crystal, space group, system, method, remark, result
gas-phase formation of Ti(CH3O)(CH3)Cl2 and HCl from Ti(CH3)Cl3 and CH3OH by protonolysis, -, -, ωB97X-D3(BJ), -, Ti-O bond length in the first product (bond formed by the reaction) 1.73 Å; Mayer bond order (MBO) of the newly formed Ti–O bond in the first product 1.11; charge on Ti in the first product from Hirshfeld population analysis 0.51 e; length of the newly formed H–Cl bond in the second product 1.28 Å; MBO(H–Cl) for the new bond in the second product 0.99
amorphous InGaZnO4 surface with 6.9 OH groups per square nanometer, -, "reaction O-H* + Zr(NMe2)4 → O-Zr(NMe2)3* + HNMe2 (first ligand exchange), 1.16 nm² cell", HSE06-D3(BJ)//r²SCAN+rVV10, not checked against measurements; crowded by its periodic images; one patch of a glass that a learned potential made, reactant Ead (negative for exothermic adsorption) -2.71 eV
the reaction HCOOH* → CHOH* + O* on Mo(321) precovered with 2.4 (Cp) per nm², -, 1.67 nm² cell, RPBE//rev-vdW-DF2, not checked against measurements; the layer has a lower arrangement that the search missed, energy of reaction with all species adsorbed separately -1.08 eV
"ionizing electron–Zn(NiPr2) collision yielding neutral Zn, a rearranged NiPr2 cation and 2 free electrons in the gas phase", -, -, PBE0-D3(BJ)//ωB97X-D3(BJ), not checked against measurements, 0 K thermochemical limit for the reaction 5.11 eV
the gas-phase dissociative ionization e⁻ + S(NHMe)(NEtMe) → S(NHMe) + NEtMe⁺ (rearranged) + 2 e⁻, -, -, r²SCAN-D4//ωB97X-D3(BJ), not checked against measurements, 0 K thermochemical limit for the reaction 7.19 eV
"F-covered monoclinic ZrO2(-111), 18.0 F atoms/nm²", -, "ligand transfer F* + Si(CH3)3(NMe2) → NMe2* + SiF(CH3)3, which hands NMe2 to a top Zr atom (originally bonded to 5 F and 3 O), 1.33 nm² cell", ωB97M-V//r²SCAN+rVV10, "not checked against measurements; the starting site has a lower form; the surface is metastable, as it has a lower form", "E_rxn for the most stable form of the surface found, isolated reactants to isolated products -0.07 eV"
gas-phase ion-pair formation e⁻ + HfMe(NMe2) → HfMe⁻ + NMe2⁺ (rearranged) + e⁻, -, -, B2GP-PLYP-D3(BJ)//ωB97X-D3(BJ), not checked against measurements; the spin-orbit correction may lower a closed shell slightly too much, 0 K thermochemical limit for the reaction 9.82 eV
the aqueous cleavage of the Ge-O bond of GeF3-OSiH3 (a cluster model of SiGe's oxide) by HF, -, "3 further explicit waters, etchant at 1 mol/L, associative path", ωB97M-V/SMD//B3LYP-D4, this method missed its lab check, "electronic energy of intermediate 1 (adduct) referenced to the infinitely separated reactants -94.6 kJ/mol; ΔE(TS2) relative to separated reactants, Ge-O bond formation with H transfer -81.3 kJ/mol"
Ga monomer on Ir(111), -, -, transition-state theory on r²SCAN+rVV10, "this method missed its lab check on barriers; only a scale, as the barrier is under 3 kT", single-path hopping rate in the most favorable direction at 400 °C 1.9e+11 s⁻¹
pristine monoclinic HfO2(-111), -, "surface O atom (bonded to H and 2 Hf; donating an H bond to I; 0.1 Å above the adsorbate-free surface's top heavy atom) beside reacted HI (split into I (on Hf) and H (on O)), coverage 0.76 per nm²", HSE06 ΔSCF on r²SCAN+rVV10 geometries, "its lab check passed, but had no case like this; other products may be lower", "O 1s binding energy (referenced to the vacuum level of the adsorbate-free surface, calibrated to one measured line) 536.85 eV; O 1s chemical shift referenced to the substrate's own O 1s line 1.37 eV"
bilayer of PtSSe (S-Pt-Se from the bottom) on GaS in AbbA AbC stacking, -, "sites lettered from the bottom, anions in capitals, strained to a common lattice", rev-vdW-DF2, not checked against measurements; sensitive to the choice of valence shells, total energy with respect to AbbA BcA stacking 86.14 meV per unit cell; distance from the top atomic plane of the lower layer to the bottom atomic plane of the upper layer 3.677 Å
"amorphous multicomponent oxide with In, Ga and Zn cations in a mole ratio of 1:3:2", -, "O atom (bonded to 2 In and 1 Ga at 1.87 to 2.20 Å), defect-free, quenched sample 8", HSE06 on r²SCAN geometries, such values missed their lab check; a learned potential made the glass, ¹⁷O quadrupolar coupling constant C_Q 4.18 MHz
amorphous ternary oxide containing indium and zinc in a mole ratio of 5 to 1, -, "O atom (neighbours In at 2.04 Å (which has 5 O), In at 2.08 Å (5 O), In at 2.20 Å (6 O)), defect-free, quenched sample 5, 1 eV broadening, energy scale calibrated to ZnO's measured peak", r²SCAN with a full core hole, not checked against measurements; a learned potential made the glass, O K-edge absorption intensity at the top of peak 1 of 5 (as a cross section) 0.81 Mb; O K-edge XAS intensity at the top of peak 2 of 5 (as a cross section) 0.73 Mb; O K-edge absorption cross section at the 3rd of 5 peaks 0.69 Mb; peak absorption cross section σ_peak at the oxygen K edge (4th peak out of 5) 0.46 Mb; peak absorption cross section σ_peak at the oxygen K edge (5th peak out of 5) 0.38 Mb
gas-phase reaction CoCp2 + SiF(OSiH3)3 → CoCpF + Si(OSiH3)3(cyclo[CHCHCHCHCH]), -, second reactant: a molecular model of a fluoride; surface modeled: silica, r²SCAN-D4//ωB97X-D3(BJ), not checked against measurements; the saddle lies below the separated products, "ΔH_act at 298 K (quartet PES, separated reactants as zero) 170.6 kJ/mol"
O_i in a-Ga2O3, -, mean over sites, HISS + transition-state theory with r²SCAN prefactors, a learned potential made the glass; not checked against measurements; a lower hop is often missed, "log10 of the lowest-barrier jump rate of the surplus oxide ion, s⁻¹, charge state -2, T = 100 °C -1.6; log10 of the lowest-barrier jump rate of the surplus oxide ion, s⁻¹, charge state -2, T = 250 °C 2.7; log10 of the lowest-barrier jump rate of the surplus oxide ion, s⁻¹, charge state -2, T = 400 °C 5.0"
an intermediate of the gas-phase ligand exchange CoCp2 + Al(CH3)3 → Co(CH3)Cp + Al(CH3)2Cp, -, "doublet, with both the old and the new bonds", ωB97X-D3(BJ), -, "entropy difference ΔS vs. free reactants (298 K, 1 bar) -191.5 J/(mol K); d(Co–Al) of the additional bond between the reactants 2.66 Å; Co-Al MBO (additional reactant–reactant bond) 0.20; Hirshfeld partial charge summed over the first reactant's atoms 0.12 e; net spin population on the first reactant fragment 0.98"
Si0.25Ge0.75(001)-2×1 (clean), -, "band of the scissor of PH2 bonded to Si (one mode per cell) at the reacting site after the step PH3(g) → PH2* + H* (at the two atoms of one dimer (bare Si and bare Si)), 2.5 nm² cell", PBEsol, not checked against measurements; the product may have lower forms, IR intensity per cell from the dynamic dipole normal to the surface 2.2 km/mol
amorphous ternary oxide containing gallium and zinc in a mole ratio of 1 to 2, -, "O atom (bonded to 2 Ga and 1 Zn; 3.77 Å from the defect) at an O vacancy (charge +2; the missing O was bonded to 1 Ga and 3 Zn; nearest metals Zn at 2.3 Å, Zn at 2.4 Å, Zn at 2.7 Å, Ga at 3.0 Å and Ga at 3.5 Å)", LAK on r²SCAN geometries, such values missed their lab check; a learned potential made the glass, ¹⁷O quadrupolar coupling constant C_Q 4.87 MHz
a 2-atom Ta cluster on bare GaN(10-10), -, "lowest form found, unreacted with the surface", PBEsol, the same calculation in r2SCAN+rVV10 missed its lab check; the intact adatom is only metastable; rests on an intact structure that is metastable against reacting with the surface, "average adatom–adatom binding energy per atom of the cluster, isolated-adatom reference (positive = attractive) -0.22 eV; E_(N−1) + E1 − EN (adsorbed clusters and isolated adatom) -0.44 eV"
SiH4 adsorbed on Si-terminated Mo3Si(110) precovered with 5.9 I per nm², -, 1.35 nm² cell, optB88-vdW//rev-vdW-DF2, "a rough estimate, and no saddle", "energy cost of forcing the molecule through the layer, with respect to the gas 1.06 eV"
quartz (SiO2), #154, "F on the O site paired with Hf on the Si site (FO–HfSi), net spin 1 μB at charge 0 and 0 μB at charge -1, in a metastable form at charge -1", r2SCAN, "it has rearranged away from the named sites; one charge is never the lowest (negative U); one vibration describes it poorly; such barriers missed their lab check, and real ones can be far lower", "classical electron capture barrier at charge 0 from the configuration coordinate diagram 0.11 eV; Marcus barrier for electron capture in charge state 0 0.12 eV; classical barrier for hole capture at charge state -1 (configuration-coordinate diagram) 1.17 eV; Eb (Marcus), hole capture, q = -1 0.57 eV"
Se vacancy with added NH near the interface of amorphous HfO2 on monolayer WSe2, -, 1.6 Å into the monolayer WSe2 from interface 1, r²SCAN+rVV10, one site in one model; one charge is only metastable; the passivant doesn't stay bonded at the defect; the same calculation in HSE06 missed its lab check, trap level Et(+1/0) measured from EV of the WSe2 monolayer -0.21 eV
NbB2, P6/mmm, interstitial Ni, RPBE on r²SCAN geometries, not checked against measurements; it pushes an atom of B off its site, Ni defect formation energy (reference: elemental bulk Ni) 4.53 eV
SiC, #216, "in tension along [210], other stresses relaxed", r2SCAN, -, strain perpendicular to both the pulling direction and [001] at 1% axial extension -0.1 %; strain perpendicular to both the pulling direction and [001] at 2.5% axial extension -0.1 %; strain perpendicular to both the pulling direction and [001] at 5% axial extension -0.2 %; strain perpendicular to both the pulling direction and [001] at 7.5% axial extension -0.2 %; strain perpendicular to both the pulling direction and [001] at 10% axial extension -0.1 %; strain perpendicular to both the pulling direction and [001] at 12.5% axial extension 0.0 %